At the CCSD(T)//ωB97X-D3(BJ) level, the gas-phase dissociative ionization e⁻ + InMe2(NC4H8) → InMe2 + NC4H8⁺ (rearranged) + 2 e⁻ (ligand: pyrrolidino) (remark: not checked against measurements) shows a 0 K thermochemical limit for the reaction of 8.00 eV.
According to DFT (r2SCAN), the 11 O atoms (those within 4 Å of the defect) at an O vacancy (charge +2; the missing O was bonded to 3 Ga; nearest metals Ga at 2.0 Å, Ga at 2.1 Å, Ga at 2.7 Å, Ga at 2.7 Å and Zn at 3.2 Å) in a-GaZnO (Ga:Zn = 5:1) (remark: not checked against measurements; a learned potential made the glass; without the cell's charged background, about 0.2 eV higher per unit of positive charge) has a mean O 1s binding energy shift in the initial-state approximation, relative to the same atoms without the defect of 0.28 eV.
At the rev-vdW-DF2 level, AlH3(N(CH3)3) adsorbed on Al-terminated γ-TiAl(110) precovered with 8.8 Cl per nm² (1.37 nm² cell) (remark: the surface itself rearranges; the layer rearranges into a lower form than its reference; an adsorbed state may be short-lived; it may split as it lands; the layer has a lower arrangement that the search missed; the search may have missed a lower arrangement of the layer; may include a further rebuilding of the surface; the layer is metastable) shows a q_Bader(ads) of -0.14 e, an adsorption-induced work function shift Δφ of -1.06 eV and a highest adsorbate normal-mode frequency (harmonic approximation) of 3067 cm⁻¹.
According to DFT (r2SCAN), an O atom (neighbours Ga at 1.87 Å (which has 5 O), Ga at 1.87 Å (3 O), Ga at 1.88 Å (4 O); 2.77 Å from the defect) at an O vacancy holding one H (charge 0; as H on metal; the missing O was bonded to 2 In and 2 Ga; nearest metals Ga at 1.8 Å, In at 2.0 Å, In at 2.3 Å, Ga at 2.5 Å and Ga at 3.7 Å) in a-InGaO (In:Ga = 1:2) (remark: not checked against measurements; a learned potential made the glass; it may ionize in a larger cell; this form is never the stable one in HSE06) has a ¹⁷O isotropic hfcc of -89.0 MHz, an oxygen-17 principal hyperfine parameter A of smallest magnitude of -80.0 MHz, a principal value of A(¹⁷O) with the second-largest magnitude of -80.0 MHz and a ¹⁷O hyperfine principal value (largest in magnitude) of -107 MHz.
According to LAK on r2SCAN+rVV10 geometries, γ-InSe (R3m) with Zn on 2% of the In sites (3.4×10²⁰ cm⁻³) (bulk layered crystal, periodic array of neutral dopants, site beside 3 Se and 1 In (in its layer's lower half, along z), at the undoped r2SCAN+rVV10 lattice, site symmetry 3m, no spin-orbit coupling) (remark: not checked against measurements; another form is close in energy, and other methods may prefer it) has a depth of the Fermi level below the VBM (pristine host, same hole density, compensating jellium) of 0.237 eV.
According to r2SCAN molecular dynamics, one impact of a neutral 25 eV He atom on rearranged form of bare β-Si3N4(0001) (incident along the normal, on a line that passes 1.78 Å from N 0.8 Å below the top and 0.46 Å from Si 1.9 Å below the top, slab at 0 K, depths below the host's highest atom, negative above it) (remark: the pseudopotentials make the closest collision's repulsion too low; one trajectory, not a mean) has an Ek(projectile) at t = 11.3 fs of 11.76 eV, an Ek(projectile) at t = 13.9 fs of 15.24 eV, an Ek(projectile) at t = 21 fs of 14.17 eV, an Ek(projectile) at t = 28.6 fs of 15.27 eV, an Ek(projectile) at t = 35.6 fs of 16.43 eV and an Ek(projectile) at t = 42.5 fs of 16.50 eV.
According to hybrid DFT (HSE06), C_Si near the 4H-SiC(1-100)/SiO2 interface (0.3 Å into the amorphous SiO2 from interface 1, at a site bonded to 1 C + 3 O) (remark: one site in one model; one charge is only metastable; this method missed its lab check) has a thermodynamic charge-state transition energy (+2/+1) measured from the valence band top of 4H-SiC of -0.43 eV, an ε(+2/+1) relative to the conduction band minimum of 4H-SiC, measured downward of 3.57 eV, a +2/+1 trap level above the valence band edge of amorphous SiO2 of 1.73 eV, a thermodynamic transition level (+2/+1), energy below the conduction band minimum of amorphous SiO2 of 5.75 eV, a thermodynamic charge-state transition energy (+2/0) measured from the valence band top of 4H-SiC of -0.49 eV and an ε(+2/0) relative to the conduction band minimum of 4H-SiC, measured downward of 3.63 eV.
According to DFT (r2SCAN), Al-site Mg (Mg_{Al}) in ordered In0.5Al0.5P (space group P-4m2) has a number of unpaired electrons per defect of charge 0 of 1, a number of unpaired electrons per defect of charge -1 of 0.0 and a local magnetic moment on the Mg atom in charge state 0, within its PAW sphere of 0.00 μ_B.
According to optB88-vdW//rev-vdW-DF2, the reaction (CH3)2NNH2* → N(CH3)2* + NH2* on Ru(0001) precovered with 1.9 (MeCp) per nm² (1.59 nm² cell) (remark: the same calculation in rev-vdW-DF2 missed its lab check on clean surfaces' barriers; any barrier to entering the layer is left out) has an Ea,app (from the gas-phase reactant) of -1.04 eV.
According to DFT (LDA), anatase TiO2 with 1 Pb for Ti and 2 Ta for Ti in 16 formula units (lowest arrangement found, stress-free, space group P1, the ideal anatase cell's axes a ≤ b) (remark: the same calculation in PBEsol on the r2SCAN+rVV10 structure missed its lab check; the gap is narrow, which makes responses unsure) has an electronic dielectric constant along a of 6.40, a b-axis optical permittivity of 6.51 and a c-axis electronic dielectric constant of 5.83.
According to rev-vdW-DF2, the band of the up-and-down vibration of H bonded to three Mo (mixed with the in-plane vibration of H bonded to three Mo; one mode per cell) at the reacting site after the step AlHMe2 → AlMe2* + H* on clean Mo(110) surface (1.1 nm² cell) (remark: not checked against measurements; the product may have lower forms) has an IR intensity per cell with the field normal to the surface of 0.2 km/mol.
At the hybrid DFT (HSE06) level, Sc-site Bi (Bi_{Sc}) in bixbyite scandium oxide (on the 8a site with 6 O neighbours at a mean 2.12 Å, with the pure elements as reservoirs) (remark: a hybrid suits this metal reservoir poorly; not checked against measurements) shows a formation energy (EF = Eg/2) of 7.68 eV, an equilibrium charge state for a mid-gap Fermi level of 0.00 e, a defect formation energy of the +2 charge state for EF at the valence band edge of 3.55 eV, a defect formation energy of the 0 charge state for EF at the valence band edge of 7.68 eV and a defect formation energy of the -2 charge state for EF at the valence band edge of 17.57 eV.
According to DD-r2SCAN, Zr-site Pd (Pd_{Zr}) in monoclinic zirconia (net spin 2 μB at charge +2 and 1 μB at charge +1, in a metastable form at charge +1) (remark: the same atoms are lower as another defect; the host also self-traps holes; such barriers missed their lab check, and real ones can be far lower) has a classical barrier for hole capture at charge state +1 (configuration-coordinate diagram) of 0.01 eV and an Eb (Marcus), hole capture, q = +1 of 0.01 eV.
According to LAK on r2SCAN geometries, a Zn atom (bonded to 4 O; 3.78 Å from the defect) at interstitial H (charge -1; as a hydroxyl; nearest metals Zn at 2.4 Å, In at 2.5 Å, Zn at 2.6 Å, Zn at 3.0 Å and In at 3.0 Å) in non-crystalline In–Ga–Zn oxide with [In]:[Ga]:[Zn] = 2:1:2 (remark: such values missed their lab check; a learned potential made the glass; it may ionize in a larger cell; metals trap two of the electrons, and in HSE06 such forms are almost never as stable as charge +1; includes a lasting rearrangement of the glass) has a nuclear quadrupole coupling constant C_Q of ⁶⁷Zn of -20.1 MHz.
At the hybrid DFT (HSE06) level, an O atom (bonded to 1 H at 0.96 Å, 1 Zn at 2.20 Å and 1 In at 2.21 Å; bonded to the added H; 4.7 Å into the amorphous InGaZnO4 from the interface) at a Ga vacancy with added 2 H (charge -1; 2.3 Å into the amorphous InGaZnO4 from the interface) in a stack of a-Al2O3/a-InGaZnO4 stack (remark: one small model of the interface; includes a wider rearrangement of the stack; an unsure alignment; the passivant doesn't stay bonded at the defect) shows an IAO atomic charge of oxygen in the electronic ground state of -0.85 e.
At the r2SCAN+rVV10 level, SiH3(NMe2) adsorbed on α-cristobalite SiO2(101) with 4.9 Si-H per nm² (coverage 0.61 per nm², intact) shows a total Bader charge summed over the adsorbate atoms, net of nuclear charge of 0.01 e and an adsorption-induced change in vacuum level, ΔE_vac of -0.03 eV.
According to LAK on r2SCAN geometries, an O atom (bonded to 3 Ga; 2.68 Å from the defect) at an O vacancy holding one H (charge -1; as H on metal; the missing O was bonded to 3 Ga; nearest metals Ga at 1.9 Å, Ga at 2.1 Å, Ga at 2.2 Å, Ga at 3.2 Å and Ga at 3.3 Å) in amorphous In-Ga oxide (In:Ga = 1:5) (remark: such values missed their lab check; a learned potential made the glass; metals trap two of the electrons, and in HSE06 such forms are almost never as stable as charge +1) has a ¹⁷O quadrupole coupling constant (C_Q) of 5.19 MHz.
According to harmonic transition-state theory on rev-vdW-DF2, the reaction Ir(MeCp)(chd)* → Ir(cyclo[CH2CHCHCHCHCH])(MeCp)* + H* on Ir(211) precovered with 7.7 CO per nm² (1.82 nm² cell, chd: 1,3-cyclohexadiene) (remark: this method missed its lab check on clean surfaces' barriers; any barrier to entering the layer is left out; may be too fast, as any rise to the separated fragments isn't counted) has a decadic logarithm of the reactive sticking coefficient at 300 °C in the absence of blocking by the layer of 0.0.
According to transition-state theory on r2SCAN+rVV10, the reaction H(g) + NH2* → NH* + H2(g) (abstraction by a radical) at a surface Si atom on 3C-SiC(001)-2×1 with the rest of the surface covered by H (a neighbouring Si bears H, 1.52 nm² cell) (remark: this method missed its lab check on barriers; an electron probably moves on adsorption; the surface has already gained unpaired spins) has a common logarithm of the rate constant in s⁻¹ for the adsorbed reactant to cross the barrier at 1100 °C of 10.9, a common logarithm of the rate constant in s⁻¹ for the adsorbed reactant to cross the barrier at 1350 °C of 11.4 and a common logarithm of the rate constant in s⁻¹ for the adsorbed reactant to cross the barrier at 1600 °C of 11.8.
At the PBEsol at r2SCAN's lattice level, Ge-site P paired with Ge-site Y (P_{Ge}–Y_{Ge}) in α-quartz germanium dioxide (space group P3121) (charge 0, C1 symmetry, local vibrational mode: the highest of 9, mainly a stretch of O-P) (remark: its lab check passed, but had no case like this) shows a harmonic frequency of 1163 cm⁻¹.
According to DFT (r2SCAN), an O atom (neighbours Ga at 1.87 Å (which has 4 O), In at 2.14 Å (6 O), In at 2.24 Å (5 O), In at 2.32 Å (4 O); 2.65 Å from the defect) at an O vacancy with one H 2.9 Å away (charge -1; as H on metal; the missing O was bonded to 2 In, 1 Ga and 1 Zn; the metals nearest to the vacant site are Ga at 1.6 Å, In at 1.9 Å, Zn at 2.3 Å, In at 2.3 Å and Zn at 3.0 Å) in non-crystalline In–Ga–Zn oxide with [In]:[Ga]:[Zn] = 2:1:1 (remark: not checked against measurements; a learned potential made the glass; it may ionize in a larger cell; metals trap two of the electrons, and in HSE06 such forms are almost never as stable as charge +1; without the cell's charged background, about 0.2 eV higher per unit of positive charge; with the core hole its sign may differ) has an initial-state ΔBE(O 1s) vs. the O mean in the defect-free film of -0.10 eV and an initial-state O 1s core-level shift (CLS) from the same atom's binding energy in the pristine structure of -0.50 eV.
At the HSE06-D3(BJ)//r2SCAN+rVV10 level, the reaction Zr(acnac)* + F* + Hacnac(g) → Zr(acnac)2* + HF(g) (acnac = 4-iminopent-2-en-2-olate) at a top Zr atom (originally bonded to 6 F) on β-ZrF4(100) (1.54 nm² cell) (remark: not checked against measurements; a state may be metastable; crowded by its periodic images) shows a ligand-uptake reaction energy of 0.31 eV.
According to r2SCAN+rVV10, Ba-doped, O-deficient tetragonal HfO2 (P42/nmc) with Ba on 6.25% of cation sites and compensating vacancies on 3.12% of O sites (clamped to the polar phase's (001) plane at -2% biaxial strain, in its own lowest orientation, one quasi-random Hf30Ba2O62 cell) (remark: the tetragonal cell is distorted, and is tetragonal only on average) has an effective coordination number around Ba of 7.6, a mean bond distance of Ba to its bonded neighbours of 2.610 Å, an effective coordination number around Hf of 6.6, a mean bond distance of Hf to its bonded neighbours of 2.122 Å, an effective coordination number around O of 3.3 and a mean bond distance of O to its bonded neighbours of 2.127 Å.
According to TASK on r2SCAN geometries, heavily O-doped GaAlAs2 (P-4m2) with 1.56% substitution on the As sublattice (3.4×10²⁰ cm⁻³) (ordered alloy, periodic array of neutral dopants, at the undoped r2SCAN lattice, site symmetry mm2, no spin-orbit coupling) (remark: not checked against measurements; another form is close in energy, and other methods may prefer it; other states lie between the host-like edges) has a calculated doping-induced band gap change between the host-like band edges of 0.064 eV.